Computed values

According to r2SCAN molecular dynamics, the recoil ejection of HfF from the surface of a-HfO2 dosed with 0.8 HF per nm², starting from the bare surface (outward-normal kick to HfF (5× Hf-O surface bonds, Hf at −2.00 Å relative to the highest atom), 1.19 nm² cell area, 0 K, one trajectory, 27.29 eV recoil, fragment comprising the kicked atoms and ligands that remained bound to them, less any that dissociated) (remark: a learned potential made the glass) has a spin moment integrated in the departing fragment's atomic spheres at 10.3 fs of 0.00 μB, a spin moment integrated in the departing fragment's atomic spheres at 20.8 fs of 0.00 μB, a spin moment integrated in the departing fragment's atomic spheres at 31.3 fs of 0.00 μB, a spin moment integrated in the departing fragment's atomic spheres at 44.8 fs of 0.00 μB, a spin moment integrated in the departing fragment's atomic spheres at 58.3 fs of 0.00 μB and a spin moment integrated in the departing fragment's atomic spheres at 73.3 fs of 0.00 μB.